Task: estimate the HSE result for V6B3C (space group Amm2).
Answer: ΔEf -0.84 eV/atom

Q: What does HSEsol give for Ir2Si (space group Fm-3m) (remark: without LO-TO splitting)?
A: The highest Γ-point phonon frequency is 397 cm⁻¹.

Task: estimate the HSE06+D3(BJ) result for OI2 (space group I41/amd).
Answer: lowest zone-centre optic mode frequency (negative when imaginary) -60.15 cm⁻¹

Task: estimate the GGA-PBEsol result for BeAl2SiN4 (space group I-42m) (remark: doubtful).
Answer: hole effective mass (harmonic mean over directions) 0.714 m_e

Task: estimate the PET-OMat-S (machine-learned potential) result for FeNi4 (space group Immm).
Answer: ΔEf -0.04 eV/atom

Task: estimate the GGA-PBEsol result for HfSiW (space group Fmmm) (remark: without LO-TO splitting).
Answer: highest Γ-point phonon frequency 440 cm⁻¹

Task: estimate the SOGGA11 result for TaTe₄Tl₃ (space group I4̄3m).
Answer: cell volume per atom 53.8 Å3/atom

Task: estimate the GGA-PBEsol result for Cl₄CoF₂Sn (space group P1̄).
Answer: density ρ 3.689 g/cm³, ⟨dNN⟩ 2.194 Å, a-axis lattice constant 5.840 Å, b-axis lattice constant 5.875 Å, c-axis length 6.126 Å and mean F–neighbor distance (2 nearest neighbors) 2.026 Å

Task: estimate the r²SCAN result for Y2PdAg (space group P4/mmm) (-2% biaxial strain in the (110) plane).
Answer: strain energy Es 6.803 meV atom⁻¹ and average in-plane stress (tensile positive) -2.556 GPa

Q: What does HSE06+BSE give for silica (space group R32) (at 20 GPa)?
A: The binding energy of the lowest Q = 0 exciton is 1.035 eV and the index of refraction n at a wavelength of 589 nm accounting for electron-hole attraction is 1.602.
In the lab, SiO2 (amorphous, fused silica) at ambient pressure shows a refractive index of 1.484 (at 313.2 nm). In the lab, SiO2 (α-quartz, P3121) at ambient pressure shows an exciton binding energy of 0.6 eV (single crystal, approximate, absorption edge minus first exciton peak).

Task: estimate the r²SCAN+D3(BJ)-ATM result for MgCd2Zn3Te6 (space group Cm).
Answer: ΔEf -0.60 eV/atom

Q: What does rVV10 give for Te2O3F2 (space group P-1) (+1% biaxial strain in the (001) plane)?
A: The cell volume per atom is 14.8 Å3/atom.

Task: estimate the GGA-PBEsol result for Rb2SF4Br2 (space group I4/mmm).
Answer: cell volume per atom 24.5 Å3/atom

Task: estimate the HSE result for Ba₂O₆SbSn (space group Fm3̄m) (remark: doubtful: it includes the strain energy of another functional's geometry).
Answer: ΔEf -2.15 eV/atom

Q: What does r²SCAN+rVV10 give for NbSiAs (space group P4/nmm) (-1% biaxial strain in the (110) plane)?
A: The density of electronic states g(E) within roughly 0.2 eV on either side of the Fermi level is 0.180 states/eV per atom, the strain energy Es is 4.447 meV atom⁻¹ and the average in-plane stress (tensile positive) is -4.285 GPa.

Q: What does HSE give for ZrPt2Ag (space group P4/mmm)?
A: The cell volume per atom is 17.1 Å3/atom.

Task: estimate the MACE-MPA-0 (machine-learned potential) result for AgIr₂Sn₂ (space group P3̄m1).
Answer: ΔEf -0.05 eV/atom

Task: estimate the HSE result for Ga4PAsSb2 (space group Pmm2) (+1.5% uniaxial strain along [010], other dimensions held).
Answer: calculated lowest direct bandgap 0.583 eV, strain energy Es 2.179 meV atom⁻¹ and uniaxial stress σ (positive in tension) 1.827 GPa

Q: What does MEAM (force field) give for Fe4Al3 (space group I4/mmm) (+1.5% uniaxial strain along [001]) (remark: without LO-TO splitting)?
A: The highest Γ-point phonon frequency is 358 cm⁻¹.

Q: What does r²SCAN give for inverse perovskite AlCSc₃?
A: The cell volume per atom is 18.3 Å3/atom.

Q: What does MACE-MPA-0 (machine-learned potential) give for Zr2CoNi (space group P21/m) (-1% biaxial strain in the (001) plane)?
A: The cell volume per atom is 16.5 Å3/atom.

Q: What does r²SCAN give for CuSn₂ (space group I4/mcm)?
A: The cell volume per atom is 20.8 Å3/atom.

Q: What does MS1 give for Sc3C (space group R-3c)?
A: The density of electronic states g(E) within roughly 0.2 eV on either side of the Fermi level is 1.246 states/eV per atom.

Task: estimate the GGA-PBEsol result for MnCr7 (space group I4/mmm) (remark: doubtful).
Answer: lowest zone-centre optic mode frequency (negative when imaginary) 183.4 cm⁻¹